amorphous In-Zn-O with In:Zn = 5:1, mean spectrum of 8 random O atoms, non-defective cell, melt-quench realization 7, spectrum broadened by 1 eV, photon energies calibrated using the experimental ZnO peak; r2SCAN with a full core hole (remark: such values missed their lab check; a learned potential made the glass); photon energy at which the O K-edge absorption cross section first reaches 0.25 Mb: 531.53 eV; O K-edge XAS centroid (528–548 eV): 538.39 eV; oxygen K-edge absorption peak energy (1st of 2 peaks): 533.3 eV; energy position of oxygen K-edge XANES peak 2 of 2: 537.2 eV
amorphous In-Ga-Zn oxide (In:Ga:Zn = 1:3:6), O atom (neighbours Ga at 1.82 Å (which has 4 O), Zn at 1.91 Å (4 O), Zn at 1.97 Å (4 O)), defect-free, quenched sample 6, 1 eV broadening, energy scale calibrated to ZnO's measured peak; r2SCAN with a full core hole (remark: such values missed their lab check; a learned potential made the glass); photon energy at which the O K-edge absorption cross section first reaches 0.25 Mb: 532.30 eV; O K-edge XAS centroid (528–548 eV): 538.61 eV; oxygen K-edge absorption peak energy (1st of 2 peaks): 535.7 eV; energy position of oxygen K-edge XANES peak 2 of 2: 543.2 eV